With scalar-relativistic r2SCAN, we obtain for an isolated neutral Al–Ir atom pair (lowest electronic state found, positive if the Ir end is positive) a dipole moment (2 Å apart) of -0.33 D.
Calculations on gaseous Si(allyl)Me3 (name: (allyl)trimethylsilane) with ωB97M-V without VV10//ωB97X-D3(BJ) yield a dipole moment of 0.63 D.
Calculations on gaseous Te(SiMe3)Cl (name: chloro(trimethylsilyl)tellurium) with ωB97M-V without VV10//ωB97X-D3(BJ) yield a dipole moment of 3.18 D.
Calculations on gaseous Al(N(CH3)2)2(CH3O) with PBE0-D3(BJ) yield a dipole moment of 0.92 D, a HOMO energy of -5.96 eV, a calculated HOMO-LUMO gap of 5.62 eV, a zero-point energy of 543.5 kJ/mol and a standard entropy at 298 K of 482 J/(mol K).
Calculations on gaseous Hf2(C5H12N3)6Cl2 (C5H12N3 has SMILES CN(C)C(=[N-])N(C)C) (from the crystal with space group P-1, 1 formula unit per primitive cell) with rev-vdW-DF2 yield a dipole moment of 0.00 D, a mean Hf-Cl bond length of 2.509 Å, a mean Hf-N bond length of 2.082 Å and a mean bridged Hf-Hf distance of 3.386 Å.
With PBE0-D3(BJ), we obtain for gaseous Nb(CH3O)5 a dipole moment of 0.95 D, a HOMO energy of -7.63 eV, a calculated HOMO-LUMO gap of 6.63 eV, a zero-point energy of 549.4 kJ/mol and a standard entropy at 298 K of 573 J/(mol K).
With ωB97M-V without VV10//ωB97X-D3(BJ), we obtain for gaseous TaCl2(OH) (name: dichloro(hydroxo)tantalum) (remark: a ground state's spin is unsure; spin-contaminated) a dipole moment of 2.80 D.
Calculations on gaseous ReO3H with PBE0-D3(BJ) yield a dipole moment of 1.54 D, a HOMO energy of -10.14 eV, a calculated HOMO-LUMO gap of 6.73 eV, a zero-point energy of 45.8 kJ/mol, a standard entropy at 298 K of 293 J/(mol K) and a harmonic wavenumber of the strongest infrared band of 1035 cm-1.
With PBE0-D3(BJ), we obtain for gaseous [Ta(NH2)5]2 a dipole moment of 0.05 D, a HOMO energy of -5.99 eV, a calculated HOMO-LUMO gap of 5.57 eV, a zero-point energy of 682.2 kJ/mol, a standard entropy at 298 K of 616 J/(mol K) and a harmonic wavenumber of the strongest infrared band of 663 cm-1.
With PBE0-D3(BJ), we obtain for gaseous BMe2(SMe) a dipole moment of 1.48 D, a HOMO energy of -7.24 eV, a calculated HOMO-LUMO gap of 6.97 eV, a zero-point energy of 305.9 kJ/mol, a standard entropy at 298 K of 361 J/(mol K) and a harmonic wavenumber of the strongest infrared band of 1118 cm-1.
Calculations on gaseous Ti(C15H28N3)(NMe2)3 (C15H28N3 has SMILES CN(C)C(=NC1CCCCC1)[N-]C1CCCCC1) (from the crystal with space group P21/c, 4 formula units per primitive cell) with rev-vdW-DF2 yield a dipole moment of 2.99 D, a lowest harmonic wavenumber of 21 cm-1 and a mean Ti-N bond length of 2.029 Å.
With scalar-relativistic r2SCAN, we obtain for an isolated neutral Br–Cs atom pair (lowest electronic state found, positive if the Cs end is positive) a dipole moment (2.2 Å apart) of 4.41 D, a dipole moment (2.4 Å apart) of 6.09 D and a dipole moment (2.6 Å apart) of 7.57 D.
With ωB97X-D3(BJ), we obtain for gaseous Ta(OOH)Cl4 a dipole moment of 1.57 D.
Calculations on an isolated neutral Cl–Cr atom pair (lowest electronic state found, positive if the Cr end is positive) with scalar-relativistic r2SCAN yield a dipole moment (1.1 Å apart) of 0.78 D, a dipole moment (1.2 Å apart) of 1.11 D, a dipole moment (1.3 Å apart) of 1.40 D, a dipole moment (1.4 Å apart) of 1.59 D, a dipole moment (1.5 Å apart) of 1.79 D and a dipole moment (1.6 Å apart) of 2.05 D.
With PBE0-D3(BJ), we obtain for gaseous AsH2(NEt2) a dipole moment of 0.95 D, a HOMO energy of -6.34 eV, a calculated HOMO-LUMO gap of 6.07 eV, a zero-point energy of 406.5 kJ/mol, a standard entropy at 298 K of 388 J/(mol K) and a harmonic wavenumber of the strongest infrared band of 2085 cm-1.
Calculations on gaseous CF3SO3H (name: trifluoromethanesulfonic acid) with ωB97M-V without VV10//ωB97X-D3(BJ) yield a dipole moment of 2.76 D.
With ωB97M-V without VV10//ωB97X-D3(BJ), we obtain for gaseous WCl5(SH) (name: pentachloro(sulfanyl)tungsten) a dipole moment of 1.68 D.
Calculations on gaseous Mg(NMe2)2 (name: bis(dimethylamido)magnesium) with ωB97M-V without VV10//ωB97X-D3(BJ) yield a dipole moment of 0.00 D.
Calculations on gaseous CpH with PBE0-D3(BJ) yield a dipole moment of 0.50 D, a HOMO energy of -6.36 eV, a calculated HOMO-LUMO gap of 5.82 eV, a zero-point energy of 243.7 kJ/mol and a standard entropy at 298 K of 273 J/(mol K).
With PBE0-D3(BJ), we obtain for gaseous Ta(NtBu)H3 a dipole moment of 0.28 D, a HOMO energy of -7.74 eV, a calculated HOMO-LUMO gap of 5.94 eV, a zero-point energy of 383.9 kJ/mol, a standard entropy at 298 K of 390 J/(mol K) and a harmonic wavenumber of the strongest infrared band of 1825 cm-1.
Calculations on gaseous SiCl4 with PBE0-D3(BJ) yield a dipole moment of 0.00 D, a HOMO energy of -9.56 eV, a calculated HOMO-LUMO gap of 8.68 eV, a zero-point energy of 19.2 kJ/mol, a standard entropy at 298 K of 332 J/(mol K) and a harmonic wavenumber of the strongest infrared band of 619 cm-1.
With scalar-relativistic r2SCAN, we obtain for an isolated pair of neutral Zn and Ir atoms (lowest electronic state found, positive if the Ir end is positive) a dipole moment (0.8 Å apart) of 2.11 D, a dipole moment (0.9 Å apart) of 1.96 D, a dipole moment (1 Å apart) of 1.69 D, a dipole moment (1.1 Å apart) of 1.40 D, a dipole moment (1.2 Å apart) of 1.20 D and a dipole moment (1.3 Å apart) of 1.00 D.
Calculations on gaseous Si(NH2)4 with ωB97X-D3(BJ) yield a dipole moment of 0.01 D.
With ωB97M-V without VV10//ωB97X-D3(BJ), we obtain for gaseous Ga(NEt2) (name: (diethylamido)gallium) a dipole moment of 0.90 D.